Simulation summary

(11-20) Na2TaVSe4 surface [No. 187], 5.2 Å film
functional: r²SCAN
work function: 4.1 eV

(11-20) PtAuBi2 surface [No. 166], 6.0 Å film
functional: r²SCAN
work function: 4.5 eV

La2Au4Ag3, (001) film, about 7 Å thick (on the ordered crystal's own axes)
functional: vdW-DF3-opt1
work function: 4.1 eV

ScBi2SbSe6, substitutional phosphorus impurity at the selenium site (PSe) (site 2 of 6) in a sheet, 1 in 24
functional: GGA-PBEsol
remark: doubtful
work function: 5.8 eV

SrAuAs [P-6m2], (11-20) surface, 6.7 Å film
functional: r²SCAN
work function: 3.9 eV

(110) ordered Mg0.5Zn0.5La surface [No. 225], 8.0 Å film
functional: HSE
work function: 3.2 eV

(10-10) TaNi3 surface [No. 194], 8.8 Å film
functional: HSE
work function: 4.6 eV

(10-11) Sc4Pt2Ag surface [No. 166], 11.8 Å film
functional: GGA-PBEsol
work function: 3.2 eV